Calculations on a C atom (in C4H13N2OV; bonded to 3 H and N; one of 4 alike) of the adsorbed product of the step O-V(NMe2)3* + H2O → O-V(NMe2)2(OH)* + HNMe2 (earlier: V(NMe2)4 binds at O-H and loses NMe2 as HNMe2) on α-cristobalite SiO2(101) with 4.9 single silanols per nm² (coverage 0.61 per nm²) with r²SCAN ΔSCF on r²SCAN+rVV10 geometries (remark: not checked against measurements; the product may have lower forms) yield a ΔBE(C 1s) vs. gas-phase CH₄ (reference C bonded to 4 H) of 0.41 eV, a C 1s initial-state shift vs. C bound to 4 H in CH₄(g) of 1.94 eV and a final-state term of ΔBE(C 1s) vs. gas-phase CH₄ (reference C bonded to 4 H) of -1.53 eV.

With LAK on r²SCAN geometries, we obtain for an In atom (bonded to 6 O; 2.66 Å from the defect) at interstitial H (charge -1; as a hydroxyl; nearest metals Ga at 2.5 Å, In at 2.7 Å, Ga at 3.1 Å, In at 3.2 Å and Ga at 3.2 Å) in amorphous In-Ga-O with In:Ga = 1:2 (remark: such values missed their lab check, which had only other elements; a learned potential made the glass; the structure isn't a minimum in HSE06; metals trap two of the electrons, and in HSE06 such forms are almost never as stable as charge +1; includes a lasting rearrangement of the glass) a ¹¹⁵In NQCC (C_Q) of -193 MHz.

Calculations on the etch step (*Si)3SiCl + NH3(g) → (*Si)3Si(NH2) + HCl(g) (NH3 replacing Cl) on (111)-oriented silicon in which every top surface atom carries one Cl atom (1.15 nm² cell) with HSE06-D3(BJ)//r²SCAN+rVV10 (remark: its k-points omit Γ, so the gap may be too wide) yield a computed thin-slab energy gap before the reaction step, taking surface states into account of 1.76 eV, an energy of the highest occupied state of the initial slab, referenced to vacuum of -6.33 eV, a vacuum-referenced lowest unoccupied eigenvalue of the slab prior to the step of -4.57 eV, a computed HOMO–LUMO gap of the thin slab after the step (including surface states, any gaseous product removed) of 1.74 eV, a top of the slab's occupied states relative to vacuum at the end of the step, with any evolved gas removed of -6.08 eV and a bottom of the slab's unoccupied states relative to vacuum at the end of the step, with any evolved gas removed of -4.34 eV.

With DFT (r2SCAN), we obtain for the C-C pair (C off-centre on a vacant Ni site) in NiSi (Pnma) (MnP type structure, 96-site supercell, 5.11 Å apart, on lattice sites 4.08 Å apart, sharing no host neighbours, each C beside 4 Si and 1 Ni) a distance of carbon from its nominal lattice position (greatest of 2 distinct values) of 0.91 Å.

With binary-encounter-Bethe (BEB) theory on G0W0 levels//ωB97X-D3(BJ), we obtain for gaseous MoCpF (name: (cyclopentadienyl)fluoromolybdenum) (remark: not checked against measurements) a maximum total EI cross section of 19.3 Å² and an electron kinetic energy at the ionisation cross-section peak (E_peak) of 74 eV.

With DFT (r2SCAN), we obtain for a Ga atom (bonded to 4 O at 1.82 to 1.86 Å) (the 4th highest in coupling of 4 such) in amorphous Ga-Zn oxide (Ga:Zn = 2:1) (defect-free, quenched sample 8) (remark: such values missed their lab check; a learned potential made the glass) a ⁷¹Ga quadrupolar coupling constant C_Q of -14.6 MHz and a η (EFG) of 0.59.

With DFT (r2SCAN), we obtain for an O atom (bonded to 1 In, 1 Ga and 2 Zn; 3.05 Å from the defect) at an O vacancy holding one H (charge +1; as H on metal; the missing O was bonded to 1 In and 2 Zn; nearest metals Zn at 1.9 Å, Zn at 2.0 Å, In at 2.1 Å, In at 3.3 Å and Ga at 3.4 Å) in amorphous In-Ga-Zn oxide (In:Ga:Zn = 3:1:2) (remark: not checked against measurements; a learned potential made the glass; without the cell's charged background, about 0.2 eV higher per unit of positive charge; with the core hole its sign may differ) an initial-state chemical shift of the O 1s binding energy from its mean in the defect-free film of 0.63 eV and an initial-state contribution to the O 1s binding energy shift, referenced to the same atom with no defect present of 0.24 eV.

Calculations on a free-standing (100) nanofilm (thickness 1.21 nm) of Ni (Fm-3m) (7 atomic layers) with r²SCAN on rescaled PBEsol geometries yield a N(EF) of 1.30 states/(eV atom).

Calculations on C on O's site next to Nb on Zr's site in monoclinic ZrO2 (P21/c) (charge -2, spin 1/2, on the O site with 4 Zr at a mean 2.21 Å, about C1 symmetry, nucleus: Zr with 6 O at 2.08 to 2.30 Å and 1 C at 2.15 Å, 3.3 Å from the atom with the most spin) with r²SCAN on HSE06 geometries yield a net spin within the atom's Voronoi cell of 0.000 electrons.

With ωB97M-V/SMD//B3LYP-D4, we obtain for Ta-O cleavage TS with OH⁻ in water, TaO(OH)₂-OTaO(OH)₂ cluster model of Ta₂O₅ (6 further explicit waters, etchant at 1 mol/L, hydrolysis; at this point: Ta-O breaks) a Ta–O(leaving group) Wiberg bond index of 0.06, an IAO-derived charge of the tantalum center of 1.94 e and an IAO charge on the leaving O of -0.85 e.

With RPBE//rev-vdW-DF2, we obtain for the reaction SiH3N(CH3)2* → N(CH3)2* + SiH3* on Ru/Si-terminated CsCl-type RuSi(110) precovered with 6.2 CO per nm² (0.97 nm² cell) (remark: the surface itself rearranges; no saddle was found on the path) a peak energy of the proposed reaction pathway with respect to the gaseous reactant of 1.05 eV and a shift in the gas-referenced energy maximum of the proposed path relative to the clean surface of 0.82 eV.

Calculations on a bilayer of GaSe-type GaInSe2 (Se-In-Ga-Se from the bottom) on ZrSe2 in AbC BccB stacking (sites lettered from the bottom, anions in capitals, strained to a common lattice) with optB86b-vdW (remark: not checked against measurements) yield an electrostatic potential offset between vacuum plateaus (top minus bottom) of 260.4 mV, an interlayer shear phonon frequency with the layers treated as rigid of 11.0 1/cm and a rigid-layer breathing mode frequency of 27.8 1/cm.

With binary-encounter-Bethe (BEB) theory on G0W0 levels//ωB97X-D3(BJ), we obtain for gaseous WOS (name: oxosulfidotungsten) (remark: not checked against measurements; a ground state's spin is unsure; spin-contaminated) a maximum total EI cross section of 11.0 Å² and an electron kinetic energy at the ionisation cross-section peak (E_peak) of 67 eV.

With PBE0-D3(BJ) on r²SCAN+rVV10 geometries, we obtain for the reaction In-O + H2 → In-H + H-O of one molecule with one In-O bond in vitreous In₂O₃ (at one 2.05 Å bond picked for a low product, with the attacked In bonded to 5 O, and the leaving O to 3 In at angles of 100° and 141° to the bond) (remark: not checked against measurements; a learned potential made the glass; the search is unsure in glasses with a metal) an energy of the molecular precursor state relative to the gas-phase molecule plus the empty glass of 0.72 eV.

Calculations on interstitial O near the interface of ZrO2/SiO2 on Si(001) (6.5 Å into the Si from interface 1, the upper (001) face of Si against SiO2, bonded to 2 Si at charge 0) with hybrid DFT (HSE06) (remark: one site in one model) yield a M_tot (spin) for charge state 0 of 0.00 μB, a d(O–Si), shortest bond of the O atom, q = 0 of 1.611 Å and an IAO atomic charge of O for the defect in charge state 0 of -0.92 e.

Calculations on an ordered alloy formed by replacing 1 out of every 8 As atoms with Bi in GaAs (F-43m) (neutral Ga8As7Bi cell of symmetry F-43m, in tension along [111], other stresses relaxed) with RPBE (remark: not checked against measurements; earlier instabilities weren't tested) yield a tensile σ_ideal (first true-stress peak) of 8.25 GPa, an engineering tensile strain at peak stress of 13.6 % and a change in ideal tensile strength relative to the pure host of -13.7 %.